DFT results

| compound | case | theory | remark | stable charge state with the Fermi level at the VBM of orthorhombic HfO2 [e] | stable charge q for EF at the CBM of orthorhombic HfO2 [e] |
|---|---|---|---|---|---|
| O vacancy close to the o-HfO2(100)/a-SiO2 heterointerface | distance to interface 2 = 3.3 Å, in a-SiO2, Si coordination number 2 | HISS | one site in one model; shallow levels aren't counted | 2 | 0.00 |
| hydrogen at an interstitial site near the junction of orthorhombic-phase HfO2(100) and amorphous Al2O3 | amorphous Al2O3 layer, 3.6 Å away from interface 1, bonded to 1 oxygen when the charge is +1 and to 2 aluminum when it is -1 | HSE06 | one site in one model; shallow levels aren't counted; includes a wider rearrangement of the stack | 1 | -1 |